Simulation summary

| compound | system | functional | remark | lower bound on the orders of magnitude by which uptake is faster on W(110) than on SiO₂ at 150 °C | upper end of the range of log10(rate on W(110) / rate on SiO₂) for uptake at 150 °C |
|---|---|---|---|---|---|
| bare W(110) versus amorphous SiO2 with 4.1 OH per nm² | initial uptake of Hf(NO3)4 after the inhibitor acetic acid (100 Pa; a full layer wherever it stays), precursor at 10 Pa | transition-state theory on r2SCAN+rVV10 (no better than guessing on published processes) | this method missed its lab check on sticking probabilities; first steps on ideal surfaces, not a film's selectivity; one patch of a glass that a learned potential made; the limits are for a further step that takes 1 s or no time; the slab has a lower form; this approach missed its lab check on selectivity; uptake on W(110) is rough | 0.0 | 9.0 |